DFT results

r2SCAN run on Na2HfSi4O11 (C2/c) finished: spin-orbit-corrected cohesive energy E_coh = 6.25 eV atom⁻¹